Simulation summary

r²SCAN+rVV10 gives the (31-40) 180° domain wall in wurtzite MgTe (IDB*-type boundary kinked every 3½ cells, advancing by displacement of its kinks, biaxially strained by +3% in the plane normal to the polar axis) (remark: not checked against measurements) a domain-wall energy of 60.4 mJ/m², an activation energy per unit area for moving the entire domain wall one step of 31.7 mJ/m², a critical field for barrierless motion of the entire domain wall at 0 K of 16 MV/cm and a domain-to-domain polarization change, ΔP of 80.0 μC/cm2.

r²SCAN predicts that an In atom (bonded to 5 O and 1 H; to 6 O without the defect; 2.19 Å from the defect) at interstitial H (charge -1; as H on metal; nearest metals In at 1.9 Å, In at 2.2 Å, Ga at 2.6 Å, Ga at 2.6 Å and Zn at 2.8 Å) in amorphous InGaZnO4 (remark: such values missed their lab check, which had only other elements; a learned potential made the glass; usually not the lowest form at this charge) has a nuclear quadrupole interaction constant C_Q(¹¹⁵In) of -155 MHz and an EFG tensor asymmetry of 0.07.

ωB97M-V//ωB97X-D3(BJ) gives gaseous Si(SiCl3)Cl2 (name: dichloro(trichlorosilyl)silicon) a Si 3p character of the vertically ionized orbital of 49 %, a Cl 3p character of the vertically ionized orbital of 30 %, a Si 3s character of the vertically ionized orbital of 15 %, a share of the vertical-ionization hole orbital not accounted for by the isolated atoms' occupied shells of 6 % and an rms radius of the orbital vacated by ionization without geometry relaxation of 2.0 angstrom.

r²SCAN+rVV10 on rescaled r²SCAN geometries gives oxygen trapped by the aluminum vacancy in Nb-Al compound NbAl₃ (space group I4/mmm) (energetically most favorable Al site, O adjacent to 4 Al and 1 Nb, including the cost of creating the vacancy, H₂O as O source with H₂ as by-product, elemental Al reference) (remark: not checked against measurements) a solution energy without ZPE correction of 2.71 eV and an energy of dissolution (r2SCAN ZPVE included) of 2.48 eV.

harmonic transition-state theory on optB88-vdW//rev-vdW-DF2 gives the reaction SiCl* + H* → HCl* + Si* on Mo(321) (remark: the same calculation in rev-vdW-DF2 missed its lab check on barriers; the barrier may be far too high, as the path may not begin at the reactant's lowest pose; probably too high; only an estimate, as no saddle converged) a log10 of the forward rate constant in s⁻¹ at 200 °C, per site at unit coverages of -3.3, a log10 of the forward rate constant in s⁻¹ at 300 °C, per site at unit coverages of -0.1, a log10 of the forward rate constant in s⁻¹ at 400 °C, per site at unit coverages of 2.1 and a log10 of the reverse reaction rate per site in s⁻¹ at unit coverages and 300 °C of 12.0.

LDA predicts that rutile TiO₂ with 1 In_Ti and 1 H_i per 8-f.u. cell (lowest-energy configuration found, relaxed to zero stress, space group P1, parent rutile axes with a ≤ b) (remark: not checked against measurements) has a lattice parameter along the a axis of 4.522 angstrom, a unit-cell dimension b of 4.684 angstrom, a lattice parameter c of 2.969 angstrom, a cell volume per formula unit of 31.44 Å^3 and a maximum absolute deviation of the lattice angles α, β, γ from 90° of 1.3 °.

transition-state theory on rev-vdW-DF2//r²SCAN+rVV10 gives the reaction O-H* + Hf(NMe2)4 → O-Hf(NMe2)3* + HNMe2 (Hf(NMe2)4 = tetrakis(dimethylamido)hafnium) on methylated a-SiO₂ representing SiOCH, with surface densities of 2.8 nm⁻² for Si-CH₃ and 1.4 nm⁻² for OH (10 Pa gas pressure, 1.45 nm² cell) (remark: this method missed its lab check on sticking probabilities; an upper limit; no saddle was found; one patch of a glass that a learned potential made; the slab may have a lower form) a log10 of the probability of reaction per gas-surface collision at 250 °C of 0.0.

r²SCAN+rVV10 predicts that bis(ethylcyclopentadienyl)ruthenium adsorbed on a full inhibitor layer of acetic acid (bound by AcOH → C2H3O2* + ½ H2; 5.6 per nm²) on TiN (100), bare (1.78 nm² of surface per supercell) (remark: not checked against measurements) has an adsorption energy for molecular (undissociated) adsorption, negative if favourable of -0.62 eV.

r²SCAN-D4//ωB97X-D3(BJ) predicts that the gas-phase ion-pair formation e⁻ + Ta(OMe)5 → Ta(OMe)4⁺ + OCH3⁻ + e⁻ (remark: not checked against measurements) has a minimum energy thermochemically required for the reaction at 0 K of 7.40 eV.

r²SCAN gives an In atom (with a share of the trapped electrons; neighbours O at 2.15, 2.16, 2.23, 2.27 and 2.30 Å; nearest metal In at 2.96 Å; 4.3 Å from the defect) at interstitial H (charge -1; as a hydroxyl; nearest metals In at 2.7 Å, In at 2.8 Å, In at 2.8 Å, Ga at 2.9 Å and Zn at 3.3 Å) in amorphous In-Ga-Zn oxide (In:Ga:Zn = 3:1:2) (remark: not checked against measurements; a learned potential made the glass; it may ionize in a larger cell; metals trap two of the electrons, and in HSE06 such forms are almost never as stable as charge +1; without the cell's charged background, about 0.2 eV higher per unit of positive charge; with the core hole its sign may differ) an In 1s BE shift (initial state only) vs. mean In BE of the defect-free film of -0.23 eV and a ΔEB(In 1s, initial state) with respect to the same site in the defect-free cell of 0.28 eV.

r²SCAN+rVV10 gives wurtzite ZnO with Cd on 25% of the cation sites ((0001) film at +3% biaxial strain, one quasi-random Zn36Cd12O48 cell) (remark: not checked against measurements) a longitudinal sound velocity v33^D of 5.29 km/s.

DD-PBE0 + transition-state theory with r²SCAN prefactors gives an O vacancy in amorphous In2O3 (180-atom sample no. 2) (remark: a learned potential made the glass; not checked against measurements; corrected for the glass's own relaxation) a log₁₀ Dq (cm² s⁻¹), q = +2, at 100 °C of -14.5, a log₁₀ Dq (cm² s⁻¹), q = +2, at 200 °C of -11.8, a log₁₀ Dq (cm² s⁻¹), q = +2, at 300 °C of -10.1 and a log₁₀ Dq (cm² s⁻¹), q = +2, at 400 °C of -8.9.